[r2SCAN] LiMgAuSn in #216, 119Sn nuclear gamma resonance (NGR) spectrum: isomer shift against CaSnO3 or SnO2 (Sn) = 1.81 mm/s, quadrupole splitting (Sn) = 0.00 mm/s
[HSE06] Ba2PuO3N in #71: theoretical least direct gap = 2.78 eV
[r2SCAN+U] CuMo3O10·H2O in #62: volume = 12 Å³/atom
[HSE06] Sr2HfSe4 in #55: theoretical least direct gap = 1.82 eV, theoretical band gap with spin-orbit coupling = 1.74 eV, theoretical least direct gap with spin-orbit coupling = 1.74 eV
[r2SCAN+rVV10] K(NH3)2Br in #15: electron mass within layers = 0.43 m_e, electron density of states mass = 0.43 m_e, effective density of conduction states at 300 K = 7.1e+18 per cm³, distance to the next conduction band = 2.44 eV, hole mass = 5.8 m_e, hole mass within layers = 8.4 m_e
[r2SCAN] K2ZrTiO5 in #36: hole mass (along a) = 5.1 m_e, hole mass (along c) = 8.4 m_e, hole mass (along b) = 35 m_e
[r2SCAN] PdAg2Zn3 in #123: permittivity at 633 nm (ε1) = -16, permittivity at 633 nm (ε2) = 2.8
[HSE06] Rb2DyAcSe4 in #10 (remark: 4f levels left out): theoretical least direct gap = 2.94 eV